Calculated properties

| Formula | System | Method | Remark | Log10 of the net rate per site in s⁻¹, ignoring competing reactions (250 °C) | Log10 of the net rate per site in s⁻¹, ignoring competing reactions (400 °C) | Log10 of the net rate per site in s⁻¹, ignoring competing reactions (550 °C) |
|---|---|---|---|---|---|---|
| amorphous HfO$_{2}$ with 6.7×10¹⁴ OH/cm² | reaction MoO2Cl2 → MoO2Cl* + Cl* at a full inhibitor layer of bis(dimethylamino)dimethylsilane (bound by SiMe2(NMe2)2 + H* → SiC4H12N* + C2H7N; 1.7 per nm²), less one molecule per cell,, 1.19 nm² slab cell, gas phase at 10 Pa | transition-state theory on rev-vdW-DF2//r2SCAN+rVV10 | not checked against measurements; from a constrained structure, not a true saddle; in the adsorbed product the ligand only bridges to the surface; no saddle was found; one patch of a glass that a learned potential made; the product can fall back, so it assumes a further step that takes 1 s; with estimated vibrations | -2.8 | -5.2 | -6.8 |